Crystal & Space group & Case & Method & Half the trace of the surface stress tensor (tensile positive) [N/m] \\
\hline
Ni$_{7}$Co$_{2}$ (10$\bar{1}$0) & P$\bar{3}$1m & a half layer of Ni termination above CoNi$_{2}$ & r2SCAN meta-GGA & 2.0 \\
La$_{10}$S$_{19}$ (001) & P4$_{2}$/n & 2 S termination above S & r2SCAN meta-GGA & 2.4 \\
MnPd3Pt2 & Cmmm & (010) surface, ending in PdPt over MnPd & r2SCAN meta-GGA & 2.5 \\
Zr$_{2}$Ba$_{3}$O$_{7}$ (001) & I4/mmm & O termination above Ba & r2SCAN meta-GGA & 1.4 \\
Ni$_{2}$La$_{3}$Ge$_{4}$ (010) & C2/m & Ni2La3Ge4 termination above Ni2La3Ge4 & r2SCAN meta-GGA & 0.7 \\
Sb2F7 & P21/m & (011) surface, ending in half a plane of F over half a plane of F and F & r2SCAN+rVV10 & 0.1 \\
Ti$_{5}$Si (01$\bar{1}$2) & R32 & a half layer of TiSi termination above Ti & r2SCAN meta-GGA & 1.3 \\
Co$_{2}$BaGe$_{2}$ (101) & I4/mmm & a half layer of Ba termination above Co & r2SCAN meta-GGA & 0.0 \\
Y2Ru2O7 & Fd-3m & (100) surface, ending in half a plane of Y2Ru2 over O & r2SCAN meta-GGA & -1.4 \\
CaIrO3 & Cmcm & (011) surface, ending in 2 O over O & r2SCAN meta-GGA & 1.5 \\
Zr4Fe4Si7 & I4/mmm & (110) surface, ending in half a plane of Si over half a plane of Fe, half a plane of Si and 2 Si & r2SCAN meta-GGA & 0.4 \\
BaPd2SnBi & P21/m & (100) surface, ending in Sn over Pd & r2SCAN+rVV10 & 1.1 \\